First-principles data

Within LDA, MnSe in No. 119 ((110)-plane biaxial strain: -2%) is found to have a (110) out-of-plane strain of 3.013 %.
Within GGA-PBE, NbW in No. 141 ((110)-plane biaxial strain: -2%) is found to have a (110) out-of-plane strain of 2.295 %.